Calculated properties

- BaNi5Si3 (space group #63): r2SCAN meta-GGA ⟨V_Bader⟩(Ba) 22.8 Å^3, ⟨V_Bader⟩(Ni) 13.2 Å^3, ⟨V_Bader⟩(Si) 14.1 Å^3
- GdRu2Ge2 (space group #139): r2SCAN meta-GGA formation energy per atom -0.7 eV/atom
- V2Co9Ga (space group #123): r2SCAN meta-GGA magnetization M 0.7 μB per atom
- La2NiGeO6 (space group P21/c): r²SCAN+U C46 4.6 GPa
- Sr2Au4SnGe3 (space group P-4m2): r2SCAN meta-GGA hyperbolic bandwidth 0.00 eV, average interband contribution to Im(ε) in the 800–2500 nm range 30
- Ti5AgZn4 (space group #123): r2SCAN meta-GGA formation energy per atom -0.2 eV/atom
- CeYCu2O2Te2 (space group #99): r2SCAN meta-GGA E(VB) − E(VB−1) in the spin channel of the valence-band maximum 0.49 eV
- Tl3CePm2S6 (space group C2/m): r²SCAN+rVV10 shifted to the HSE06 gap (remark: 4f levels left out) calculated excess of the optical onset over the energy gap 0.46 eV, absorption threshold for vertical transitions at α = 10 μm⁻¹ 4.99 eV, direct optical absorption coefficient α at λ = 589 nm 0.00 per μm, η_max of an ideal 0.5 μm thick solar cell (direct transitions only) 3.7 %